Computed values

* C8H4P2 in P21/c, no. 14: r2SCAN+D3(BJ) (remark: doubtful: it relaxed to a cell whose proportions differ from the given one's by over 8%) hole effective mass mh* harmonically averaged over directions 1.571 m_0
* Cs2 H1 K1 O8 Se2 in C2/m, no. 12: r²SCAN (remark: doubtful) hole effective mass mh* harmonically averaged over directions 5.525 m_0
* chalcopyrite CuAlS2 in I-42d, -0.5% biaxial strain in the (001) plane: PBEsol hole effective mass mh* harmonically averaged over directions 0.654 m_0, E_strain 0.311 meV atom⁻¹, mean in-plane stress (negative in compression) -0.493 GPa [measured: unstrained CuAlS2 (I-42d): hole mass 1.1 m_e (single crystal, heavy holes, topmost valence band V1, from exciton translation mass 1.0-1.3, exciton reflectivity analysis)]
* C6H6O7 in P212121, no. 19, at 0.5 gigapascals: TASK (remark: doubtful) hole effective mass mh* harmonically averaged over directions 7.841 m_0
* C24H15F6O8NS8 in P-1, no. 2: rVV10 (remark: doubtful) hole effective mass mh* harmonically averaged over directions 1.792 m_0
* H6 Pd1 Rb2 in Fm-3m, no. 225, ε_biax = +1% in the (001) plane: HSE06 (remark: doubtful) hole effective mass mh* harmonically averaged over directions 2.736 m_0
* C28H24N2O4Se4 in P-1, no. 2: r2SCAN+D3(BJ) (remark: doubtful) hole effective mass mh* harmonically averaged over directions 4.886 m_0
* C2 N2 S1 in Pbca, no. 61: LDA hole effective mass mh* harmonically averaged over directions 2.555 m_0
* Mg1 Na4 Se8 Si2 Zn1 in Amm2, no. 38, at 1 gigapascals: r²SCAN (remark: doubtful) hole effective mass mh* harmonically averaged over directions 1.034 m_0
* As4 S3 Te3 in Cm, no. 8, ε_biax = -1.2% in the (001) plane: r2SCAN+D3(BJ) hole effective mass mh* harmonically averaged over directions 0.661 m_0, E_strain 1.702 meV atom⁻¹, mean in-plane stress (negative in compression) -0.883 GPa
* Bi2 O7 Si2 in C2/m, no. 12, ε_biax = +0.5% in the (001) plane: mBJ hole effective mass mh* harmonically averaged over directions 1.037 m_0
* C8H7NS2 in P21, no. 4: rVV10 (remark: doubtful) hole effective mass mh* harmonically averaged over directions 3.942 m_0
* Ga1 Se4 Sr2 in P21/c, no. 14: PBEsol hole effective mass mh* harmonically averaged over directions 1.597 m_0, GH 17.75 GPa, Young's modulus E in the Hill approximation 45.80 GPa, ν_VRH 0.290, polycrystalline longitudinal elastic wave velocity vl 3.473 km s⁻¹
* Al2 Mg3 O8 Si1 in Cm, no. 8: HLE16 (remark: doubtful) hole effective mass mh* harmonically averaged over directions 3.609 m_0
* Ge1 Si5 in C222, no. 21, ε_biax = -1.5% in the (001) plane: rSCAN hole effective mass mh* harmonically averaged over directions 0.199 m_0, E_strain 5.303 meV atom⁻¹, mean in-plane stress (negative in compression) -2.812 GPa
* Bi1 Hg1 Na1 Sr1 in F-43m, no. 216, -4.5% biaxial strain in (001), no Poisson relaxation: HSE03 (remark: doubtful) hole effective mass mh* harmonically averaged over directions 0.235 m_0
* CH4N2Se in Pmc21, no. 26, +1.8% shear deformation between [100] and [001]: r2SCAN+D3(BJ) hole effective mass mh* harmonically averaged over directions 1.121 m_0, E_strain 0.024 meV atom⁻¹, shearing stress (τ) 0.019 GPa
* Al6 As1 P4 Sb1 in C222, no. 21: rSCAN hole effective mass mh* harmonically averaged over directions 0.316 m_0
* O3 Si1 Sr1 in Pm-3m, no. 221, ε_biax = -1% in the (001) plane: rSCAN (remark: doubtful) hole effective mass mh* harmonically averaged over directions 0.932 m_0
* K2NiF4-type Ca2SiO4, at 8 gigapascals: GLLB-SC hole effective mass mh* harmonically averaged over directions 1.258 m_0
* AgAlS2O8 in C2/m: r²SCAN (remark: doubtful) hole effective mass mh* harmonically averaged over directions 3.794 m_0
* C1 N2 Zn1 in R-3m, no. 166: LDA (remark: doubtful) hole effective mass mh* harmonically averaged over directions 0.874 m_0
* Hg1 Mg3 Se3 Te1 in Imm2, no. 44: r²SCAN hole effective mass mh* harmonically averaged over directions 0.353 m_0, total energy with respect to the R3m-ordered phase 3.365 meV atom⁻¹
* C2H6Hg in P21/c, no. 14, lattice fixed to that of C2H6Zn: HSE06+D3 (remark: doubtful) hole effective mass mh* harmonically averaged over directions 1.335 m_0
* CF-type CaAl2O4, at 12 gigapascals: PBEsol hole effective mass mh* harmonically averaged over directions 1.283 m_0
* N in P63/mmc: PBEsol+D3 (remark: doubtful) hole effective mass mh* harmonically averaged over directions 3.378 m_0
* C1 Ga2 S1 in I-42d, no. 122: TASK hole effective mass mh* harmonically averaged over directions 0.362 m_0
* Ga3 Ge2 O14 Sr3 Ta1 in P321, no. 150, ε_biax = +2% in the (0001) plane: r²SCAN (remark: doubtful) hole effective mass mh* harmonically averaged over directions 3.108 m_0
* Ga5 In1 Se3 Te3 in Cm, no. 8: vdW-DF-cx hole effective mass mh* harmonically averaged over directions 0.389 m_0
* stibnite Sb2S3 in Pnma, -1.5% biaxial strain in the (100) plane: rev-vdW-DF2 hole effective mass mh* harmonically averaged over directions 0.850 m_0, E_strain 3.144 meV atom⁻¹, mean in-plane stress (negative in compression) -1.385 GPa
* AuC2N3 in Cmcm: rev-vdW-DF2 (remark: doubtful) hole effective mass mh* harmonically averaged over directions 0.867 m_0
* Cd4 Se3 Sn2 Te3 in Cm, no. 8: r²SCAN hole effective mass mh* harmonically averaged over directions 0.547 m_0